Calculated properties

DFT (LDA) run on NiZnTe in P4/nmm (remark: doubtful: it includes the strain energy of another functional's geometry) finished: energy of formation = -0.06 eV per atom
r2SCAN+D3(BJ)-ATM run on Rb₂H₂Te in C2/c, ε_biax = +0.8% in the (100) plane finished: calculated smallest direct gap = 3.689 eV
vdW-DF-C09 run on KTaO3 in Pm-3m finished: calculated band gap = 2.02 eV [observed: band gap 3.5 eV (perovskite)]
r2SCAN+rVV10 run on HfZrPt₂Ga₄ in Amm2, external pressure of 8 GPa finished: density of states within about 0.2 eV of the Fermi level = 0.317 states/eV per atom
DFT (PBEsol) run on ScGa₃O₆ in P6̄m2 finished: hole mass (harmonic mean over directions) = 0.579 m_e, shear modulus (Hill average) = 52.70 GPa, Young's modulus (Hill average) = 144.4 GPa, elastic constant C11 = 274.1 GPa, elastic constant C12 = 227.1 GPa
HSE12s run on FePt₂ in Immm (remark: doubtful: it relaxed to a cell whose proportions differ from the given one's by over 8%) finished: net moment = 1.46 μB per atom
DFT (PBEsol) run on YHfNbO₆ in P3̄1c finished: elastic constant C33 = 167.3 GPa, elastic constant C44 = 78.42 GPa, Poisson's ratio (Hill average) = 0.298, longitudinal speed of sound in a polycrystal = 6.279 km/s, transverse speed of sound in a polycrystal = 3.370 km/s, elastic Debye temperature = 476.6 K
HSE06+D3(BJ) run on PN₂Cl₅ in P1 (remark: doubtful) finished: mean electron mass = 2.74 electron masses